Relaxed structures from a DFT study of P on Si's site next to a vacancy of Si in SiC (F-43m)

They can include metastable forms and reference structures, such as a clean host or a free molecule. Learned potentials proposed many of the starting structures, and made any amorphous part.

A periodic cell (C128PSi126, net moment 1 μB), relaxed in r2SCAN:
255
Lattice="-8.7134 8.7134 8.7134 8.7134 -8.7134 8.7134 8.7134 8.7134 -8.7134" pbc="T T T"
Si 8.705 8.716 -8.705
C 7.618 7.625 -7.619
Si 8.711 6.536 -6.535
Si 6.531 8.715 -6.532
C 5.443 7.624 -5.444
Si 6.533 6.533 -4.357
Si 4.356 8.715 -4.356
C 3.261 3.27 -3.262
C 5.444 5.442 -3.269
C 9.802 5.444 -3.271
C 3.267 7.624 -3.267
C 7.623 7.623 -3.269
C 5.445 9.804 -3.269
C 3.27 11.988 -3.271
Si 4.34 2.177 -2.173
Si 6.532 4.348 -2.182
Si 2.174 4.359 -2.175
Si 10.89 4.355 -2.18
Si 4.356 6.533 -2.179
Si 8.712 6.533 -2.181
Si 2.18 8.716 -2.181
Si 6.533 8.714 -2.182
Si 4.358 10.898 -2.182
Si 2.181 13.076 -2.181
C 3.259 1.095 -1.08
C 7.635 1.086 -1.077
C 16.333 1.092 -1.085
C 1.084 3.272 -1.085
C 5.443 3.275 -1.08
C 9.801 3.266 -1.092
C 14.156 3.267 -1.092
C 3.264 5.449 -1.087
C 7.623 5.441 -1.094
C 11.979 5.444 -1.093
C 1.087 7.627 -1.088
C 5.445 7.623 -1.091
C 9.801 7.622 -1.092
C 3.27 9.805 -1.092
C 7.62 9.803 -1.094
C 1.091 11.982 -1.091
C 3.269 14.154 -1.081
C 1.074 16.34 -1.074
Si 4.355 0.001 -0.002
Si 8.719 -0.002 0.006
Si 13.069 0.001 0
Si 2.173 2.183 0.006
Si 6.535 2.178 -0.001
Si 10.891 2.18 0.001
Si -0.005 4.36 0.004
Si 4.354 4.361 0.004
Si 8.713 4.355 -0.002
Si 2.178 6.538 0.001
Si 6.534 6.533 -0.003
Si 10.891 6.533 -0.002
Si 0.009 8.728 -0.01
Si 4.358 8.715 -0.002
Si 8.707 8.712 -0.006
Si 2.184 10.896 -0.004
Si 0.003 13.073 -0.003
C 3.266 -1.089 1.089
C 7.627 -1.091 1.092
C 11.982 -1.09 1.09
C 1.085 1.092 1.093
C 5.444 1.09 1.089
C 9.807 1.089 1.093
C 14.156 1.091 1.09
C -1.092 3.27 1.091
C 3.263 3.273 1.092
C 7.625 3.268 1.09
C 11.981 3.27 1.088
C 5.445 5.448 1.091
C 9.802 5.446 1.087
C 1.081 5.457 1.089
C 3.268 7.626 1.089
C 7.621 7.622 1.086
C -1.105 7.67 1.104
C 1.095 9.804 1.085
C 5.447 9.804 1.087
C -1.088 11.98 1.087
C 3.269 11.979 1.091
C 1.088 14.159 1.09
Si 8.716 -2.181 2.179
Si 13.07 -2.18 2.18
Si 2.177 0.001 2.178
Si 6.536 0 2.177
Si 10.895 0.001 2.18
Si -0.002 2.181 2.181
Si 4.355 2.179 2.178
Si 8.717 2.182 2.178
Si 13.07 2.183 2.179
Si -2.18 4.364 2.179
Si 2.174 4.36 2.182
Si 6.534 4.357 2.177
Si 10.901 4.368 2.177
Si -0.004 6.535 2.192
Si 4.358 6.536 2.18
Si 8.71 6.534 2.176
P -2.199 8.683 2.198
Si 2.182 8.713 2.178
Si 6.536 8.714 2.177
Si 0 10.887 2.161
Si 4.359 10.891 2.179
Si -2.179 13.07 2.178
Si 2.175 13.066 2.176
C -3.161 7.618 3.161
C -1.123 9.76 3.224
C 7.622 -3.265 3.268
C 1.088 -1.089 3.267
C 5.444 -1.089 3.267
C 9.804 -1.09 3.268
C -1.091 1.091 3.27
C 3.267 1.089 3.267
C 7.626 1.091 3.266
C 11.982 1.091 3.268
C -3.268 3.273 3.268
C 1.091 3.267 3.27
C 5.445 3.267 3.267
C 9.808 3.274 3.266
C -1.083 5.442 3.274
C 3.268 5.447 3.269
C 7.622 5.445 3.266
C 1.091 7.625 3.267
C 5.446 7.625 3.269
C 9.796 7.622 3.263
C 3.268 9.801 3.267
C -3.266 11.978 3.266
C 1.079 11.969 3.264
C -1.09 14.158 3.266
C 3.264 14.156 3.267
Si -2.187 6.574 4.336
Si -2.198 10.878 4.346
Si 8.708 -4.352 4.359
Si 2.177 -2.178 4.355
Si 6.533 -2.177 4.355
Si 10.892 -2.18 4.357
Si -0.001 0.001 4.358
Si 4.356 0 4.355
Si 8.715 0.001 4.355
Si -2.18 2.183 4.356
Si 2.18 2.177 4.358
Si 6.534 2.178 4.354
Si 10.895 2.184 4.355
Si -4.354 4.371 4.353
Si 0.001 4.356 4.357
Si 4.357 4.355 4.358
Si 8.711 4.356 4.354
Si 2.18 6.533 4.36
Si 6.536 6.534 4.358
Si -0.003 8.696 4.359
Si 4.358 8.713 4.357
Si 2.176 10.888 4.354
Si -4.36 13.065 4.36
Si -0.001 13.069 4.353
Si 4.355 13.069 4.356
C 5.444 -3.266 5.445
C 9.8 -3.265 5.449
C 3.267 -1.089 5.445
C 7.624 -1.088 5.445
C 1.091 1.089 5.449
C 5.446 1.088 5.445
C 9.805 1.092 5.443
C -1.089 3.27 5.446
C 3.27 3.265 5.449
C 7.622 3.266 5.444
C 1.092 5.444 5.448
C 5.446 5.443 5.449
C 9.794 5.44 5.444
C -3.264 5.466 5.431
C -1.085 7.623 5.448
C 3.268 7.625 5.446
C 7.624 7.625 5.447
C 1.08 9.801 5.436
C 5.446 9.802 5.446
C -1.084 11.974 5.432
C 3.264 11.979 5.443
C 7.621 -5.44 5.45
C -5.575 7.516 5.574
C -3.163 9.905 5.564
Si 8.707 -6.531 6.54
Si 6.531 -4.353 6.538
Si 4.353 -2.18 6.532
Si 8.712 -2.175 6.535
Si 2.18 -0.002 6.538
Si 6.535 0 6.531
Si -0.001 2.18 6.535
Si 4.359 2.175 6.536
Si 8.717 2.182 6.529
Si -2.177 4.368 6.526
Si 2.18 4.355 6.537
Si 6.537 4.353 6.538
Si -4.344 6.539 6.536
Si 0.001 6.533 6.535
Si 4.358 6.535 6.536
Si 8.714 6.537 6.535
Si -6.548 8.732 6.548
Si -2.175 8.702 6.54
Si 2.175 8.711 6.533
Si 6.535 8.714 6.536
Si -0.005 10.888 6.534
Si 4.355 10.891 6.533
C 7.623 -3.257 7.632
C 5.445 -1.089 7.622
C 3.277 1.088 7.633
C 7.628 1.091 7.618
C -3.266 3.274 7.619
C 1.092 3.266 7.625
C 5.449 3.256 7.633
C -1.087 5.446 7.625
C 3.271 5.444 7.624
C 7.623 5.445 7.625
C -3.264 7.623 7.63
C 1.091 7.622 7.625
C 5.445 7.625 7.625
C 3.264 9.803 7.622
Si 6.532 -6.533 8.715
Si 4.356 -4.357 8.712
Si 6.521 -2.179 8.717
Si 4.354 -0.017 8.716
Si -2.178 2.182 8.709
Si 2.178 2.174 8.718
Si 6.552 2.174 8.713
Si -4.354 4.356 8.715
Si 0.001 4.355 8.713
Si 4.36 4.356 8.713
Si -6.536 6.537 8.712
Si -2.176 6.534 8.716
Si 2.181 6.533 8.714
Si 6.534 6.536 8.715
C 5.439 -3.271 9.796
C 3.265 -1.091 9.798
C 5.489 1.047 9.835
C 1.077 1.086 9.792
C -1.09 3.268 9.802
C 3.281 3.261 9.797
C -3.267 5.445 9.805
C 1.093 5.441 9.803
C 5.447 5.445 9.803
Si 4.378 -2.139 10.9
Si 2.173 -0.012 10.888
Si 0 2.178 10.891
Si 4.367 2.164 10.911
Si 2.182 4.348 10.894
Si -2.178 4.357 10.892
Si -4.359 6.534 10.89
C 3.149 1.192 11.876
C 3.282 -3.248 11.977
C -1.09 1.09 11.982
C -3.267 3.267 11.981
C 1.079 3.275 11.984
C 3.268 5.442 11.982
Si 2.177 -2.174 13.057
Si 0.001 0.001 13.071
Si -2.178 2.179 13.072
Si 2.172 2.177 13.086
C 1.079 1.095 14.167

A periodic cell (C128PSi126, net moment 1 μB), relaxed in HSE06:
255
Lattice="-8.6976 8.6976 8.6976 8.6976 -8.6976 8.6976 8.6976 8.6976 -8.6976" pbc="T T T"
Si 8.688 8.7 -8.689
C 7.604 7.611 -7.604
Si 8.696 6.524 -6.523
Si 6.519 8.699 -6.519
C 5.433 7.609 -5.434
Si 6.521 6.521 -4.349
Si 10.871 6.523 -4.35
Si 4.348 8.699 -4.348
C 3.255 3.264 -3.256
C 5.434 5.431 -3.263
C 9.785 5.434 -3.265
C 3.261 7.609 -3.261
C 7.609 7.609 -3.263
C 5.435 9.786 -3.263
C 3.264 11.966 -3.265
Si 4.331 2.176 -2.165
Si 6.52 4.34 -2.179
Si 10.87 4.347 -2.176
Si 2.17 4.351 -2.17
Si 4.348 6.521 -2.174
Si 8.696 6.521 -2.177
Si 2.176 8.7 -2.176
Si 6.52 8.698 -2.178
Si 4.35 10.878 -2.178
Si 2.177 13.052 -2.177
C 3.253 1.093 -1.077
C 7.621 1.084 -1.075
C 16.303 1.089 -1.083
C 1.082 3.266 -1.082
C 5.433 3.269 -1.077
C 9.783 3.259 -1.09
C 14.131 3.26 -1.089
C 3.258 5.438 -1.085
C 7.609 5.431 -1.092
C 11.957 5.434 -1.09
C 1.085 7.613 -1.086
C 5.435 7.609 -1.089
C 9.783 7.608 -1.09
C 3.264 9.787 -1.09
C 7.606 9.785 -1.092
C 1.089 11.96 -1.089
C 3.264 14.128 -1.079
C 1.071 16.31 -1.072
Si 4.347 0 -0.001
Si 8.704 -0.002 0.007
Si 13.045 0 0
Si 2.168 2.179 0.007
Si 6.523 2.173 0
Si 10.872 2.175 0.001
Si 8.697 4.347 -0.001
Si -0.005 4.352 0.005
Si 4.346 4.354 0.005
Si 2.174 6.526 0.001
Si 6.522 6.52 -0.003
Si 10.872 6.521 -0.002
Si 0.008 8.712 -0.009
Si 4.35 8.698 -0.002
Si 8.691 8.696 -0.007
Si 2.18 10.876 -0.004
Si 0.003 13.049 -0.003
C 3.26 -1.087 1.088
C 7.614 -1.089 1.09
C 11.96 -1.089 1.088
C 1.083 1.089 1.092
C 5.435 1.088 1.087
C 9.79 1.087 1.091
C 14.131 1.089 1.089
C -1.09 3.264 1.09
C 3.256 3.267 1.091
C 7.611 3.262 1.088
C 11.959 3.263 1.087
C 1.078 5.447 1.088
C 5.435 5.438 1.09
C 9.784 5.436 1.085
C 3.262 7.612 1.087
C 7.607 7.608 1.084
C -1.104 7.659 1.104
C 1.093 9.786 1.083
C 5.437 9.786 1.085
C -1.086 11.958 1.086
C 3.263 11.957 1.089
C 1.086 14.133 1.089
Si 13.046 -2.176 2.176
Si 2.173 0.001 2.174
Si 6.524 0 2.173
Si 10.875 0 2.177
Si -0.003 2.177 2.178
Si 4.346 2.175 2.174
Si 8.702 2.178 2.174
Si 13.046 2.179 2.176
Si 6.522 4.349 2.174
Si -2.176 4.357 2.176
Si 2.17 4.353 2.178
Si 10.882 4.36 2.173
Si -0.006 6.524 2.188
Si 4.35 6.524 2.176
Si 8.694 6.522 2.172
P -2.195 8.665 2.195
Si 2.178 8.697 2.174
Si 6.524 8.698 2.174
Si 0 10.866 2.157
Si 4.351 10.871 2.175
Si -2.175 13.047 2.174
Si 2.171 13.042 2.172
C -3.159 7.612 3.159
C -1.122 9.74 3.216
C 7.608 -3.259 3.263
C 1.086 -1.087 3.262
C 5.434 -1.087 3.261
C 9.787 -1.089 3.262
C -1.089 1.089 3.264
C 3.261 1.087 3.262
C 7.612 1.088 3.261
C 11.961 1.089 3.263
C -3.262 3.266 3.262
C 1.089 3.26 3.264
C 5.435 3.261 3.261
C 9.79 3.268 3.26
C -1.081 5.432 3.268
C 3.261 5.437 3.263
C 7.608 5.435 3.261
C 1.089 7.611 3.261
C 5.436 7.61 3.263
C 9.778 7.608 3.258
C 3.262 9.783 3.262
C 1.077 11.947 3.259
C -3.26 11.956 3.26
C -1.088 14.132 3.261
C 3.258 14.13 3.261
Si 6.521 -2.173 4.348
Si 10.872 -2.177 4.35
Si 4.348 -0.001 4.347
Si 8.699 0.001 4.347
Si -2.176 2.179 4.349
Si 2.176 2.173 4.35
Si 6.522 2.173 4.347
Si 10.876 2.18 4.347
Si 0.001 4.349 4.349
Si 4.349 4.347 4.35
Si 8.695 4.347 4.346
Si -4.346 4.363 4.346
Si -2.185 6.564 4.324
Si 4.35 8.697 4.35
Si -2.191 10.859 4.336
Si 2.173 10.869 4.347
Si 0 13.046 4.345
Si 4.347 13.045 4.348
Si 8.692 -4.344 4.351
Si -0.001 0 4.35
Si 2.176 6.521 4.352
Si 6.524 6.522 4.35
Si -0.004 8.681 4.35
Si -4.352 13.041 4.352
C 7.607 -5.43 5.441
C 5.434 -3.261 5.436
C 9.782 -3.259 5.439
C 3.261 -1.087 5.436
C 7.61 -1.086 5.435
C 1.089 1.087 5.439
C 5.436 1.086 5.435
C 9.787 1.089 5.433
C -1.087 3.263 5.436
C 3.264 3.259 5.439
C 7.608 3.259 5.434
C 1.09 5.434 5.438
C 5.436 5.433 5.439
C 9.776 5.43 5.434
C -3.257 5.456 5.421
C -1.083 7.608 5.438
C 3.262 7.61 5.436
C 7.61 7.611 5.437
C 1.078 9.783 5.426
C 5.436 9.784 5.436
C -1.082 11.952 5.422
C 3.259 11.957 5.433
C -5.565 7.502 5.565
C -3.156 9.889 5.557
Si 8.69 -6.519 6.529
Si 6.519 -4.345 6.528
Si 4.345 -2.177 6.521
Si 8.696 -2.171 6.524
Si 2.176 -0.002 6.527
Si 6.523 0 6.519
Si -0.001 2.175 6.523
Si 4.351 2.171 6.525
Si 8.702 2.178 6.517
Si 2.176 4.347 6.525
Si 6.525 4.344 6.526
Si -2.174 4.36 6.513
Si -4.335 6.525 6.526
Si 0.001 6.521 6.523
Si 4.349 6.523 6.524
Si 8.698 6.524 6.524
Si -6.539 8.717 6.539
Si -2.168 8.684 6.531
Si 2.171 8.695 6.521
Si 6.523 8.698 6.525
Si -0.004 10.868 6.523
Si 4.348 10.871 6.522
C 7.61 -3.25 7.619
C 5.436 -1.087 7.609
C 3.272 1.085 7.62
C 7.615 1.088 7.604
C 5.439 3.249 7.62
C -3.26 3.268 7.605
C 1.09 3.259 7.611
C -1.086 5.436 7.611
C 3.265 5.434 7.61
C 7.609 5.435 7.612
C -3.258 7.608 7.617
C 1.089 7.608 7.612
C 5.435 7.611 7.611
C 3.258 9.785 7.608
Si 6.52 -6.521 8.7
Si 4.348 -4.349 8.696
Si 6.509 -2.174 8.703
Si 4.347 -0.017 8.701
Si -2.174 2.178 8.693
Si 2.174 2.17 8.702
Si 6.54 2.168 8.697
Si -4.347 4.347 8.7
Si 0.001 4.347 8.698
Si 4.352 4.348 8.697
Si -6.524 6.524 8.697
Si -2.172 6.522 8.701
Si 2.177 6.521 8.699
Si 6.522 6.524 8.699
C 5.429 -3.265 9.778
C 3.259 -1.09 9.78
C 5.482 1.043 9.819
C 1.074 1.084 9.774
C -1.088 3.262 9.784
C 3.275 3.254 9.779
C -3.261 5.435 9.787
C 1.092 5.431 9.786
C 5.437 5.434 9.786
Si 4.373 -2.134 10.882
Si 2.167 -0.014 10.865
Si 0 2.173 10.872
Si 4.361 2.161 10.888
Si -2.174 4.349 10.873
Si 2.178 4.34 10.874
Si -4.351 6.522 10.871
Si 0.003 6.52 10.873
C 3.141 1.191 11.853
C 3.277 -3.242 11.955
C -1.088 1.088 11.96
C -3.262 3.261 11.96
C 1.077 3.269 11.962
C 3.262 5.431 11.96
Si 2.171 -2.173 13.032
Si 0.001 0 13.048
Si -2.174 2.175 13.048
Si 2.165 2.176 13.064
C 1.076 1.093 14.142

A periodic cell (C128PSi126, net moment 3 μB), relaxed in HSE06:
255
Lattice="-8.6976 8.6976 8.6976 8.6976 -8.6976 8.6976 8.6976 8.6976 -8.6976" pbc="T T T"
Si 8.692 8.7 -8.692
C 7.606 7.612 -7.606
Si 8.697 6.525 -6.524
Si 6.52 8.699 -6.52
C 7.61 5.436 -5.437
C 5.434 7.61 -5.434
Si 4.345 4.345 -4.346
Si 6.521 6.522 -4.348
Si 4.347 8.698 -4.348
C 3.256 3.265 -3.257
C 5.435 5.433 -3.262
C 9.785 5.435 -3.265
C 3.26 7.61 -3.26
C 7.609 7.61 -3.263
C 5.435 9.786 -3.263
C 3.264 11.965 -3.264
Si 6.52 4.34 -2.179
Si 10.869 4.347 -2.176
Si 2.171 4.35 -2.172
Si 4.348 6.521 -2.174
Si 8.696 6.521 -2.177
Si 2.175 8.7 -2.175
Si 6.521 8.698 -2.177
Si 4.35 10.877 -2.178
Si 2.177 13.053 -2.177
C 3.255 1.092 -1.08
C 7.619 1.083 -1.077
C 1.083 3.266 -1.083
C 5.432 3.268 -1.079
C 9.783 3.259 -1.09
C 14.131 3.261 -1.089
C 3.258 5.439 -1.084
C 7.609 5.432 -1.092
C 11.957 5.434 -1.09
C 1.082 7.613 -1.083
C 5.435 7.609 -1.089
C 9.783 7.608 -1.089
C 3.263 9.787 -1.089
C 7.606 9.784 -1.091
C 1.088 11.96 -1.089
C 3.265 14.126 -1.078
C 1.076 16.311 -1.076
Si 8.702 -0.001 0.006
Si 13.045 0 0
Si 2.17 2.177 0.003
Si 6.522 2.173 -0.002
Si 10.87 2.175 0
Si 8.696 4.347 -0.001
Si 13.044 4.347 -0.002
Si -0.004 4.351 0.004
Si 4.347 4.352 0.004
Si 2.174 6.526 0.002
Si 6.522 6.521 -0.002
Si 10.869 6.521 -0.002
Si 0.007 8.714 -0.008
Si 4.351 8.698 -0.001
Si 8.692 8.696 -0.005
Si 2.18 10.876 -0.004
Si 0.003 13.051 -0.004
C 3.261 -1.087 1.087
C 7.613 -1.089 1.09
C 11.96 -1.088 1.088
C 1.084 1.089 1.09
C 5.434 1.088 1.087
C 9.789 1.087 1.091
C 14.131 1.088 1.088
C -1.09 3.264 1.09
C 3.256 3.267 1.09
C 7.61 3.261 1.087
C 11.958 3.262 1.086
C 1.077 5.448 1.089
C 5.434 5.438 1.089
C 9.783 5.435 1.085
C 3.262 7.612 1.088
C 7.608 7.608 1.084
C -1.111 7.657 1.11
C 1.092 9.786 1.084
C 5.437 9.786 1.086
C -1.086 11.96 1.086
C 3.263 11.956 1.09
C 1.086 14.133 1.088
Si 13.046 -2.175 2.176
Si 2.173 0.001 2.173
Si 6.523 0 2.173
Si 10.874 0 2.176
Si -0.002 2.176 2.177
Si 4.347 2.175 2.173
Si 8.7 2.177 2.174
Si 13.046 2.177 2.175
Si 6.522 4.349 2.174
Si -2.177 4.354 2.177
Si 2.17 4.352 2.178
Si 10.878 4.357 2.173
Si -0.004 6.523 2.191
Si 4.35 6.524 2.176
Si 8.695 6.523 2.173
P -2.188 8.684 2.187
Si 2.178 8.698 2.175
Si 6.525 8.698 2.174
Si 0.001 10.87 2.157
Si 4.351 10.871 2.175
Si -2.175 13.05 2.175
Si 2.172 13.043 2.172
C -3.152 7.595 3.152
C -1.123 9.744 3.217
C 7.608 -3.259 3.263
C 1.087 -1.086 3.262
C 5.434 -1.087 3.261
C 9.786 -1.088 3.262
C -1.088 1.088 3.264
C 3.261 1.087 3.261
C 7.611 1.088 3.261
C 11.96 1.088 3.263
C -3.263 3.265 3.262
C 1.088 3.261 3.264
C 5.435 3.261 3.261
C 9.788 3.266 3.26
C -1.084 5.433 3.268
C 3.261 5.437 3.263
C 7.608 5.435 3.26
C 1.088 7.611 3.262
C 5.436 7.61 3.263
C 9.78 7.608 3.258
C 3.262 9.784 3.262
C 1.078 11.948 3.259
C -3.259 11.96 3.259
C 3.258 14.131 3.261
Si 2.173 -2.174 4.348
Si 6.521 -2.173 4.347
Si 10.871 -2.176 4.35
Si 4.347 0 4.347
Si 8.699 0.001 4.347
Si -2.176 2.177 4.349
Si 2.176 2.173 4.35
Si 6.522 2.173 4.346
Si 10.875 2.179 4.347
Si 4.349 4.347 4.35
Si 8.695 4.347 4.347
Si -4.347 4.36 4.346
Si -2.179 6.552 4.342
Si 4.35 8.697 4.35
Si -2.195 10.863 4.341
Si 2.172 10.869 4.347
Si 0 13.048 4.346
Si 4.347 13.045 4.348
Si 8.694 -4.345 4.351
Si 0 0 4.35
Si 0.001 4.347 4.351
Si 2.177 6.521 4.353
Si 6.525 6.522 4.35
Si -0.004 8.681 4.351
C 7.608 -5.431 5.441
C 5.434 -3.261 5.436
C 9.782 -3.259 5.44
C 3.261 -1.087 5.436
C 7.61 -1.086 5.436
C 1.09 1.087 5.44
C 5.435 1.086 5.435
C 9.786 1.089 5.434
C -1.087 3.262 5.437
C 3.264 3.259 5.439
C 7.607 3.259 5.434
C 1.09 5.434 5.438
C 5.436 5.433 5.439
C 9.776 5.428 5.432
C -3.258 5.451 5.424
C -1.083 7.608 5.44
C 3.261 7.611 5.436
C 7.61 7.611 5.437
C 1.076 9.784 5.425
C 5.436 9.785 5.436
C -1.081 11.955 5.421
C 3.258 11.957 5.433
C -5.547 7.506 5.547
C -3.163 9.88 5.54
Si 8.694 -6.521 6.527
Si 6.52 -4.345 6.527
Si 4.345 -2.177 6.521
Si 8.696 -2.172 6.524
Si 2.176 -0.002 6.527
Si 6.523 0 6.519
Si 0 2.175 6.525
Si 4.351 2.171 6.525
Si 8.701 2.179 6.517
Si 2.176 4.347 6.526
Si 6.525 4.346 6.526
Si -2.174 4.357 6.517
Si -4.34 6.527 6.523
Si 0.002 6.521 6.526
Si 4.35 6.524 6.524
Si 8.7 6.525 6.522
Si -6.527 8.71 6.527
Si -2.176 8.688 6.526
Si 2.17 8.696 6.521
Si 6.524 8.698 6.524
Si -4.362 10.869 6.524
Si -0.007 10.868 6.523
Si 4.347 10.871 6.522
C 7.607 -7.608 7.614
C 7.609 -3.25 7.62
C 5.435 -1.087 7.609
C 3.272 1.086 7.621
C 7.613 1.089 7.605
C -3.26 3.266 7.606
C 1.09 3.259 7.612
C 5.438 3.251 7.62
C -1.086 5.435 7.612
C 3.265 5.435 7.61
C 7.609 5.436 7.611
C -3.259 7.608 7.615
C 1.089 7.608 7.612
C 5.436 7.611 7.611
C 3.258 9.785 7.607
Si 6.521 -6.522 8.699
Si 6.507 -2.175 8.702
Si 4.346 -0.017 8.701
Si -2.174 2.177 8.695
Si 2.175 2.171 8.704
Si 6.54 2.173 8.696
Si -4.347 4.347 8.7
Si 0.001 4.347 8.699
Si 4.352 4.35 8.697
Si -6.523 6.525 8.695
Si -2.174 6.523 8.7
Si 2.176 6.521 8.699
Si 6.523 6.525 8.698
Si -4.35 8.698 8.694
C 5.429 -3.264 9.781
C 3.257 -1.089 9.78
C 5.48 1.047 9.82
C 1.076 1.083 9.776
C -1.088 3.261 9.785
C 3.277 3.257 9.778
C -3.261 5.435 9.787
C 1.091 5.432 9.786
C 5.437 5.436 9.785
Si 4.355 -2.145 10.876
Si 2.171 -0.009 10.873
Si 0.002 2.173 10.873
Si 4.356 2.165 10.893
Si -2.174 4.349 10.873
Si 2.178 4.34 10.875
Si -4.351 6.522 10.87
Si 0.002 6.521 10.873
C 3.158 1.182 11.86
C 3.273 -3.247 11.955
C -1.087 1.088 11.961
C -3.261 3.261 11.96
C 1.079 3.268 11.963
C 3.262 5.433 11.96
Si 2.175 -2.17 13.037
Si 0.003 0 13.047
Si -2.173 2.175 13.048
Si 2.173 2.171 13.06
C 1.08 1.092 14.14
